Simulation summary

ωB97M-V/SMD//B3LYP-D4 with no outer waters gives the aqueous [Y(C3H2O4)(OH)(H2O)4] complex (pentagonal bipyramidal, singlet, ligand bound by 2 carboxyl O; ligand, in any protonation state: malonate) an E(HOMO) of -9.773 eV, a lowest unoccupied molecular orbital (LUMO) energy (state may be diffuse) of 0.484 eV, a solvation energy ΔE_solv in implicit solvent of -359.4 kJ mol⁻¹ and a dipole moment of 28.83 D.

ωB97M-V/SMD//B3LYP-D4 with no outer waters predicts that [Co(C3H4N2)2(H2O)4]³⁺ dissolved in water (octahedral, singlet, ligand bound by 2 ring N, protonated at ring N ×2; ligand, in any protonation state: pyrazole) has an E(HOMO) of -10.265 eV, a lowest unoccupied molecular orbital (LUMO) energy (state may be diffuse) of -1.289 eV, a solvation energy ΔE_solv in implicit solvent of -1741.4 kJ mol⁻¹ and a dipole moment in the center-of-mass frame of 14.75 D.

ωB97M-V/SMD//B3LYP-D4 with no outer waters gives the [Cr(HSO4)(H2O)5]2+ cation in aqueous media (octahedral, quartet, ligand bound by 1 sulfuryl O, protonated at sulfuryl O; ligand, in any protonation state: sulfate) an E(HOMO) of -11.439 eV, a lowest unoccupied molecular orbital (LUMO) energy (state may be diffuse) of -0.558 eV, a solvation energy ΔE_solv in implicit solvent of -1148.4 kJ mol⁻¹ and a dipole moment in the center-of-mass frame of 29.32 D.

ωB97M-V/SMD//B3LYP-D4 with no outer waters gives the aqueous [Zn(C5H7O2)2(H2O)2] complex (octahedral, singlet, ligand bound by 4 carbonyl O; ligand, in any protonation state: acetylacetonate) an E(HOMO) of -8.640 eV, a lowest unoccupied molecular orbital (LUMO) energy (state may be diffuse) of 0.643 eV, a solvation energy ΔE_solv in implicit solvent of -89.6 kJ mol⁻¹ and a dipole moment of 5.48 D.

ωB97M-V/SMD//B3LYP-D4 with no outer waters gives the aqueous [Pt(C2H4NO2)(OH)(H2O)] complex (square planar, singlet, ligand bound by 1 amine N and 1 carboxyl O; ligand, in any protonation state: glycinate) an E(HOMO) of -9.021 eV, a lowest unoccupied molecular orbital (LUMO) energy (state may be diffuse) of 0.706 eV, a solvation energy ΔE_solv in implicit solvent of -144.1 kJ mol⁻¹ and a dipole moment of 7.96 D.

ωB97M-V/SMD//B3LYP-D4 with no outer waters predicts that the [La(HSO4)(H2O)7]2+ cation in aqueous media (square antiprismatic, singlet, ligand bound by 1 sulfuryl O, protonated at sulfuryl O; ligand, in any protonation state: sulfate) has an E(HOMO) of -10.757 eV, a lowest unoccupied molecular orbital (LUMO) energy (state may be diffuse) of 0.206 eV, a solvation energy ΔE_solv in implicit solvent of -1193.1 kJ mol⁻¹ and a dipole moment in the center-of-mass frame of 34.62 D.

ωB97M-V/SMD//B3LYP-D4 with no outer waters predicts that the [Hf(H3SiO4)2(H2O)6]2+ cation in aqueous media (dodecahedral, singlet, ligand bound by 2 O, protonated at O ×6; ligand, in any protonation state: silicate) has an E(HOMO) of -11.109 eV, a lowest unoccupied molecular orbital (LUMO) energy (state may be diffuse) of 0.251 eV, a solvation energy ΔE_solv in implicit solvent of -1028.0 kJ mol⁻¹ and a dipole moment in the center-of-mass frame of 29.25 D.

ωB97M-V/SMD//B3LYP-D4 with no outer waters gives [Y(C2O4)2(H2O)4]⁻(aq) (dodecahedral, singlet, ligand bound by 4 carboxyl O; ligand, in any protonation state: oxalate) an E(HOMO) of -9.624 eV, a lowest unoccupied molecular orbital (LUMO) energy (state may be diffuse) of 0.583 eV, a solvation energy ΔE_solv in implicit solvent of -546.6 kJ mol⁻¹ and a dipole moment in the center-of-mass frame of 32.53 D.

ωB97M-V/SMD//B3LYP-D4 with no outer waters gives aqueous [GaF3(OH)(H2O)]⁻ (trigonal bipyramidal, singlet) an E(HOMO) of -10.891 eV, a lowest unoccupied molecular orbital (LUMO) energy (state may be diffuse) of 0.582 eV, a solvation energy ΔE_solv in implicit solvent of -302.1 kJ mol⁻¹ and a dipole moment in the center-of-mass frame of 9.22 D.

ωB97M-V/SMD//B3LYP-D4 with no outer waters gives [Mn(C2H6O7P2)(H2O)4]+ (solvent: water) (octahedral, quintet, ligand bound by 2 phosphoryl O, protonated at alcohol O and phosphoryl O ×2; ligand, in any protonation state: 1-hydroxyethane-1,1-diphosphonate) an E(HOMO) of -10.243 eV, a lowest unoccupied molecular orbital (LUMO) energy (state may be diffuse) of -1.869 eV, a solvation energy ΔE_solv in implicit solvent of -506.2 kJ mol⁻¹ and a dipole moment in the center-of-mass frame of 26.95 D.